Computed values

1. ScAl3 (Pm-3m, No. 221), L12 structure, confined uniaxial strain perpendicular to (100), laterally clamped cell: DFT (PBEsol) (remark: not checked against measurements; in r2SCAN an instability sets in before the peak) ideal strength with lateral strains fixed at zero (first peak in true stress) 18.4 GPa, engineering tensile strain at peak stress 30 %
2. WC (P-6m2, No. 187), WC structure, strained along the (10-10) normal, in-plane lattice vectors fixed: DFT (PBEsol) (remark: not checked against measurements) ideal strength with lateral strains fixed at zero (first peak in true stress) 76.7 GPa, engineering tensile strain at peak stress 21 %
3. Ru (Fm-3m, No. 225), under uniaxial strain perpendicular to (111), in-plane lattice parameters fixed: DFT (PBEsol) (remark: not checked against measurements; in r2SCAN an instability sets in before the peak) ideal strength with lateral strains fixed at zero (first peak in true stress) 56.7 GPa, engineering tensile strain at peak stress 21 %
4. ZnO (P6_3mc, No. 186), WZ, uniaxial strain ⊥ (10-10), laterally clamped: RPBE (remark: not checked against measurements) ideal strength with lateral strains fixed at zero (first peak in true stress) 17.8 GPa, engineering tensile strain at peak stress 13.5 %
5. SiC (F-43m, No. 216), under uniaxial strain perpendicular to (111), in-plane lattice parameters fixed: HSE06 on r2SCAN geometries (remark: not checked against measurements) estimated ideal uniaxial strength with fixed lateral dimensions (stress at the r2SCAN peak strain) 50.5 GPa